When neutral V(B) (site 1 of 2) in InAlB₂N₄ in Pm (simulation box of 32 atoms) is calculated with DFT-PBEsol (remark: doubtful: the moment doesn't fit the electron count, so bands are partly filled on this k-mesh), the total spin magnetic moment of the cell is 2.81 μB and the largest single-site spin moment (m_max) is 0.439 μB.
We ran DFT (r2SCAN) on Ru(Mo) in Mo₂GaC MAX phase in P6₃/mmc (1 out of 16) and found that its a is 3.056 Å, its c lattice constant is 13.06 Å, its average distance from the dopant site to its 3 nearest neighbors is 2.114 Å and its per-atom volume change ΔV/V0 is -0.515 %.